First-principles data

compound, system, method, remark, pre-reaction adsorption energy (negative = energetically favorable) [eV], energy of the separated products relative to the separated reactants [eV], energy of the separated products relative to the separated reactants for the best site identified [eV], relative energy of the adsorbed product state before desorption (separated reactants = 0) [eV], energy required to desorb the gaseous product [eV]
α-cristobalite SiO2(101) slab with 4.9 single Si–OH groups per square nanometer of surface, "reaction O-SiH2(SiH3)* + NH3 → O-SiH2(NH2)* + SiH4 (co-reactant's ligand exchange; following O-H* + Si3H8 → O-SiH2(SiH3)* + SiH4; the grafted Si is bonded to one O of the surface), simulation box cross-sectional area: 1.63 nm2", RPBE//r2SCAN+rVV10, not checked against measurements, -0.41, -0.63, -0.88, -0.44, -0.19